First-principles data

Within r2SCAN on HSE06 geometries, Y on In's site in bixbyite In2O3 (Ia-3) (charge +1, spin 1/2, on the In site with 6 O at a mean 2.19 Å, about C2 symmetry, nucleus: In with 6 O at 2.12 to 2.23 Å, 4.96 Å from the atom with the most spin, mean of 2 alike) is found to have a quadrupolar coupling constant CQ of ¹¹⁵In of -123 MHz and a site spin magnetisation (Voronoi-cell integration) of 0.000 electrons.